r²SCAN+rVV10 gives Cs4SiTe4 (space group #218) a nearest-neighbour Si–Te distance of 2.52 Å and a nearest-neighbour Cs–Te distance of 3.82 Å.
r²SCAN+U gives gamma-MnO2 (space group #12) a nearest-neighbour Mn–O distance of 1.88 Å.
r2SCAN meta-GGA predicts that double perovskite Sr2InReO6 has a nearest-neighbour Re–O distance of 1.95 Å, a nearest-neighbour In–O distance of 2.12 Å and a nearest-neighbour Sr–O distance of 2.51 Å.
r²SCAN+rVV10 gives YMgScSe4 (space group Imma) a nearest-neighbour Mg–Se distance of 2.56 Å, a nearest-neighbour Sc–Se distance of 2.71 Å and a nearest-neighbour Y–Se distance of 2.82 Å.
r2SCAN meta-GGA predicts that hexagonal BaTiO3 (space group #194) has a nearest-neighbour Ti–O distance of 1.95 Å and a nearest-neighbour Ba–O distance of 2.81 Å.
r2SCAN meta-GGA predicts that Ti6O (space group #162) has a nearest-neighbour Ti–O distance of 2.09 Å.
r2SCAN meta-GGA predicts that ZrSi2O6 (space group #15) has a nearest-neighbour Si–O distance of 1.61 Å and a nearest-neighbour Zr–O distance of 1.97 Å.
r2SCAN meta-GGA predicts that Bi3NbO7 (space group #2) has a nearest-neighbour Nb–O distance of 1.95 Å and a nearest-neighbour Bi–O distance of 2.14 Å.
r2SCAN meta-GGA gives CdPdF6 (space group #148) a nearest-neighbour Pd–F distance of 1.92 Å and a nearest-neighbour Cd–F distance of 2.23 Å.
r2SCAN meta-GGA predicts that Ag2CdSiSeS3 (space group #8) has a nearest-neighbour Si–S distance of 2.14 Å, a nearest-neighbour Si–Se distance of 2.29 Å, a nearest-neighbour Ag–S distance of 2.53 Å and a nearest-neighbour Cd–S distance of 2.58 Å.
r2SCAN meta-GGA predicts that fluoroperovskite CsCaF3 has a nearest-neighbour Ca–F distance of 2.26 Å and a nearest-neighbour Cs–F distance of 3.19 Å.
r²SCAN+rVV10 predicts that ordered Hg0.8Cd0.2S (space group #156) has a nearest-neighbour Cd–S distance of 2.53 Å and a nearest-neighbour Hg–S distance of 2.55 Å.